| compound | space group | case | functional | remark | log10 of the vacancies per host atom needed to trap half of the N (100 °C) | log10 of the vacancies per host atom needed to trap half of the N (400 °C) | log10 of the vacancies per host atom needed to trap half of the N (800 °C) |
|---|---|---|---|---|---|---|---|
| TiB2 | P6/mmm | N trapped at a vacancy of Ti | RPBE on rescaled r²SCAN geometries | not checked against measurements | -27.1 | -15.2 | -9.8 |